Computed values

r2SCAN gives YPd2B (space group P6_222) an E_f of -0.76 eV atom⁻¹.
r2SCAN predicts that yttrium(III) nitrate (space group R3) has a mass per unit volume of 1.90 g cm⁻³, a decomposition energy (negative if stable) of 18 meV per atom and a cohesive energy per atom of 4.40 eV atom⁻¹.
r²SCAN+rVV10 gives SiTeS (space group P2_1/c) a cell volume per atom of 29.1 Å³ per atom.
r2SCAN gives Mg5Pd (space group P-62m) a mass per unit volume of 3.25 g cm⁻³, a decomposition energy (negative if stable) of 61 meV per atom, a cohesive energy per atom of 2.34 eV atom⁻¹ and a DOS at EF of 0.36 per eV per atom.
r2SCAN gives Y2Co5B4 (space group Fmmm) a maximum on-site magnetic moment of 0.55 μ_B, a μ0M of 0.05 T, a Fermi-level spin polarization magnitude of 38 % and a FM stabilisation energy against the most favourable competing order of 20 meV per magnetic atom.
r2SCAN gives the (310) face of Zr4TiN5 (space group I4/m) a γ_surf of 1.53 J/m^2.
r2SCAN gives the (012) face of MoNiSi (space group Pnma) (non-spin-polarized) a work function of 4.56 eV.
PBEsol gives the (001) surface of Pt5InSi (space group P4/mmm) a γ_surf of 1.82 J/m^2.
r2SCAN predicts that ScTiCo2 (space group Fm-3m) has an E_f of -0.34 eV atom⁻¹.
r2SCAN gives Ca2MoO5 (space group C2) a mass per unit volume of 3.54 g cm⁻³, a decomposition energy (negative if stable) of 71 meV per atom and a cohesive energy per atom of 5.80 eV atom⁻¹.
r²SCAN+rVV10 gives ScAsS4 (space group P-1) a modulus of elasticity in shear of 15 GPa and an elastic modulus of 37 GPa.
r2SCAN predicts that Cr3MnAl2 (space group P4mm) has a calculated bandgap energy of 0.00 eV.
r2SCAN predicts that CrMoO4 (space group Cmmm) has a mass per unit volume of 5.65 g cm⁻³, a decomposition energy (negative if stable) of 17 meV per atom and a cohesive energy per atom of 5.66 eV atom⁻¹.
derived from G0W0 from HSE06 gives α-stannous tungstate an Eg(G0W0) − Eg(HSE06) of 0.66 eV.
r²SCAN+rVV10 predicts that La3Pt3Bi4 (space group I-43d) has an E_f of -1.03 eV atom⁻¹.
r²SCAN+U gives CaFeO(AsO4) (space group C2/c) a mass per unit volume of 4.28 g cm⁻³ and a decomposition energy (negative if stable) of 12 meV per atom.